NbHf2TiO8 [Cmmm, No. 65] was studied in WC, where its magnetic moment equals 0.07 μB/atom. LaCo4B4 [P42/n] was studied in DFT-PBE, where its magnetic moment equals 0.00 μB/atom. Cr2LaBO6 [R32, No. 155] (+0.75% shear, axes [1-100] and [0001]) was studied in DFT-PBE, where its magnetic moment equals 0.00 μB/atom. Within DFT-r2SCAN, Fe6Ca2BaO12 [P-6, No. 174] is found to have a magnetic moment of 0.00 μB/atom. PbCuCoRe [F-43m, No. 216] (lattice fixed to that of MnCoCuPb) was studied in DFT-PBEsol, where its magnetic moment equals 0.57 μB/atom. NiPd5Co10 [Pm, No. 6] was studied in DFT-PBEsol, where its magnetic moment equals 1.27 μB/atom. MoMnPb2O6 [C2/m, No. 12] was studied in DFT-r2SCAN, where its magnetic moment equals 0.00 μB/atom. CrLi5F8 [R-3m, No. 166] was studied in DFT-r2SCAN, where its magnetic moment equals 0.21 μB/atom. Within DFT-r2SCAN, Co2NiSi [Fm-3m, No. 225] is found to have a magnetic moment of 0.81 μB/atom. Within DFT-HSE06, Li2Mn3NbO8 [C2/m] is found to have a magnetic moment of 0.29 μB/atom. Within PBE+U, Mn5Ni3O12 [Im-3] is found to have a magnetic moment of 0.05 μB/atom. Cu2FeGeS4 [Fmm2] (+4.5% shear strain between [010] and [001]) was studied in mBJ, where its magnetic moment equals 0.00 μB/atom.